InGaZnO4 (R3m) with Ta on 11.1% of the Zn sites (1.4×10²¹ cm⁻³), crystal with Ga and Zn in separate layers, periodic array of neutral dopants, at the undoped r2SCAN lattice, site symmetry m, no spin-orbit coupling
functional: LAK on r2SCAN geometries
remark: not checked against measurements; another form is close in energy, and other methods may prefer it
ε_F − ε_c for the undoped host with a jellium background at matched electron concentration: 1.854 eV

BP:Si (F-43m, [Si] = 2.7×10²¹ cm⁻³, 6.25% of the B sublattice), periodic array of neutral dopants, at the undoped r2SCAN lattice, no spin-orbit coupling
functional: LAK on r2SCAN geometries
remark: not checked against measurements; the Fermi level is uncertain
Fermi level position above the CBM: 0.465 eV

cubic BN (F-43m) doped with O on 6.25% of the N sites (5.3×10²¹ cm⁻³), periodic array of neutral dopants, at the undoped r2SCAN lattice, no spin-orbit coupling
functional: r2SCAN
remark: not checked against measurements
ε_F − ε_c for the undoped host with a jellium background at matched electron concentration: 1.132 eV

wurtzite CdSe (P63mc) with I on 2.78% of the Se sites (4.9×10²⁰ cm⁻³), periodic array of neutral dopants, at the undoped r2SCAN+rVV10 lattice, no spin-orbit coupling
functional: LAK on r2SCAN geometries
remark: not checked against measurements
rigid-band E_F − E_CBM of the pure host at equal electron concentration: 1.016 eV
rigid-band DOS at E_F of the host at the same n-type carrier concentration: 1.1e+21 per eV per cm³

GaP:S (F-43m, [S] = 1.5×10²¹ cm⁻³, 6.25% of the P sublattice), periodic array of neutral dopants, at the undoped r2SCAN lattice, no spin-orbit coupling
functional: TASK on r2SCAN geometries
remark: not checked against measurements; the sampled k-points may miss some valleys
Fermi level position above the CBM: 0.304 eV

wurtzite CdSe (P63mc) with I on 6.25% of the Se sites (1.1×10²¹ cm⁻³), periodic array of neutral dopants, at the undoped r2SCAN+rVV10 lattice, no spin-orbit coupling
functional: HSE06 on r2SCAN geometries
remark: not checked against measurements
Fermi level position above the CBM: 1.552 eV

rutile GeO2 (P42/mnm) with Cl on 3.12% of the O sites (2.2×10²¹ cm⁻³), periodic array of neutral dopants, at the undoped r2SCAN lattice, no spin-orbit coupling
functional: HSE06 on r2SCAN geometries
remark: not checked against measurements
rigid-band E_F − E_CBM of the pure host at equal electron concentration: 1.595 eV
rigid-band DOS at E_F of the host at the same n-type carrier concentration: 2.9e+21 per eV per cm³

AlAs:Si (F-43m, [Si] = 1.4×10²¹ cm⁻³, 6.25% of the Al sublattice), periodic array of neutral dopants, at the undoped r2SCAN lattice, no spin-orbit coupling
functional: HSE06 on r2SCAN geometries
remark: not checked against measurements
ε_F − ε_c for the undoped host with a jellium background at matched electron concentration: 0.514 eV

lutetium-doped P6₃mc ZnO with 1.39% substitution on the zinc sublattice (5.9×10²⁰ dopant atoms/cm³), periodic array of neutral dopants, at the undoped r2SCAN lattice, no spin-orbit coupling
functional: LAK on r2SCAN geometries
remark: not checked against measurements
ε_F − ε_c for the undoped host with a jellium background at matched electron concentration: 0.836 eV

InSb (F-43m) with Te replacing 3.12% of the Sb atoms (4.5×10²⁰ cm⁻³), periodic array of neutral dopants, at the undoped r2SCAN+rVV10 lattice, no spin-orbit coupling
functional: r2SCAN
remark: not checked against measurements; the sampled k-points may miss some valleys
ε_F − ε_c for the undoped host with a jellium background at matched electron concentration: 0.938 eV

InAlP2 (P-4m2) with Te on 1.56% of the P sites (3.4×10²⁰ cm⁻³), ordered alloy, periodic array of neutral dopants, at the undoped r2SCAN lattice, no spin-orbit coupling
functional: r2SCAN
remark: not checked against measurements; the sampled k-points may miss some valleys
Fermi level position above the CBM: 0.177 eV

GaSb (F-43m) with Se replacing 3.12% of the Sb atoms (5.5×10²⁰ cm⁻³), periodic array of neutral dopants, at the undoped r2SCAN+rVV10 lattice, no spin-orbit coupling
functional: TASK on r2SCAN geometries
remark: not checked against measurements
rigid-band E_F − E_CBM of the pure host at equal electron concentration: 0.546 eV
rigid-band DOS at E_F of the host at the same n-type carrier concentration: 2.8e+21 per eV per cm³